{"formula": "HfH2(112)/InGaP2(100) [zincblende (110)] interface", "xc": "r2SCAN+rVV10 with HSE06 band edges", "remark": "this method failed a lab check: a barrier's change between two metals on one substrate", "n-type SBH [eV]": 1.06, "p-type SBH [eV]": 0.72}
{"formula": "rhombohedral Ga2O3(10-11) on top of MgGeO3(110)", "xc": "r2SCAN+rVV10", "separation work [J/m^2]": 1.28, "minimum interfacial distance [Å]": 1.86, "interface dipole barrier [eV]": 0.79}
{"formula": "a-Zn0.8Ta0.2O1.3 on a Si substrate", "xc": "DFT (r2SCAN)", "remark": "a learned potential made the glass; this method failed its lab check", "mass density of the insulator [g/cm3]": 6.205, "high-frequency dielectric constant of the insulator": 3.961}
{"formula": "Zr5Si3/Si(100) stack, with segregated Ba", "xc": "r2SCAN with HSE06 band edges", "remark": "this method failed its lab check", "n-type SBH [eV]": 0.21, "p-type SBH [eV]": 0.90}
{"formula": "NbSb2(20-1) on top of AgAlTe2(110)", "xc": "r2SCAN+rVV10", "minimum interfacial distance [Å]": 2.83, "interface dipole barrier [eV]": -0.04}
{"formula": "largely disordered Au3Zr on amorphous ZrO2 with 2 O/nm² between them", "xc": "DFT (r2SCAN)", "remark": "a learned potential made the glass", "workfunction of the detached gate metal [eV]": 4.422, "work of adhesion W_ad for rigid separation [J/m^2]": 3.361}
{"formula": "CaSc2O4(100) on top of AlNbO4(001)", "xc": "r2SCAN+rVV10", "separation work [J/m^2]": 1.00, "minimum interfacial distance [Å]": 1.85, "interface dipole barrier [eV]": -1.05}
{"formula": "ZnSnAs2(110)/Sr2Ta2O7(010) stack", "xc": "r2SCAN+rVV10 with HSE06 band edges", "valence band step from Sr2Ta2O7 to ZnSnAs2 [eV]": 3.73, "conduction band step from Sr2Ta2O7 to ZnSnAs2 [eV]": 0.02}
{"formula": "Sc2C(0001) on top of AgGaSe2(101)", "xc": "r2SCAN+rVV10", "remark": "this method failed a lab check: work of separation", "separation work [J/m^2]": 2.37}
{"formula": "hexagonal C(0001)/CuGaO2(01-12) interface", "xc": "r2SCAN+rVV10 with HSE06 band edges", "remark": "this method failed a lab check: a barrier's change between two metals on one substrate", "n-type SBH [eV]": 1.19, "p-type SBH [eV]": 1.25}
{"formula": "Fddd TiSi2(001) on I-42m Ag2BaGeS4(110)", "xc": "r2SCAN+rVV10", "minimum interfacial distance [Å]": 2.47, "interface dipole barrier [eV]": -0.09}
{"formula": "NbP(103) on top of CuInS2(101)", "xc": "r2SCAN+rVV10", "remark": "this method failed a lab check: work of separation", "separation work [J/m^2]": 1.03}